| Crystal | Space group | Case | Method | Static dielectric constant κ | expt. |
|---|---|---|---|---|---|
| strontium nickel hydride (SrNiH6) | R-3m, rhombohedral | - | PBEsol | 14 | - |
| sodium indium selenide (NaInSe2) | R-3m, rhombohedral | on the lattice of NaInS2 | PBEsol | 13 | - |
| 2H-AlP | - | -2.25% biaxial strain in the (0001) plane, other dimensions held | PBEsol | 10 | unstrained AlP (zincblende, F-43m): static permittivity 9.8 |
| MgAl2GeO6 | R-3 | - | PBEsol | 9 | - |
| lutetium copper oxide (LuCuO2) | P6_3/mmc, hexagonal | - | PBEsol | 11 | - |
| ZnSiO3 | R32, rhombohedral | - | PBEsol | 17 | - |
| lanthanum uranium oxide (La6UO12) | R-3, rhombohedral | +0.5% biaxial strain in the (0001) plane | r2SCAN | 18 | - |